DFT results

DFT-r2SCAN gives CrSi2-type niobium digermanide a relative change in cell parameter a (%) for a relative volume change of 1% of 0.38 and a per cent change in c-axis length for a unit-cell volume change of 1 per cent of 0.25.

DFT-r2SCAN gives Yb2Sn2O7 (Fd-3m) a V/N of 12.5 A^3/atom.